{"formula": "LaIr3Pt2", "sg": "P6/mmm, no. 191", "xc": "DFT-r2SCAN", "intrinsic resistivity at 300 K [μΩ·cm]": 31}
{"formula": "BaHgPH", "sg": "P4/nmm, no. 129", "xc": "DFT-r2SCAN", "remark": "without LO-TO splitting", "highest optical phonon frequency at Γ [cm-1]": 805}